trigonal BiLa3S2 (11-20) surface in P-3m1, slab thickness = 4.3 Å by HSE06 → work function φ 2.60 eV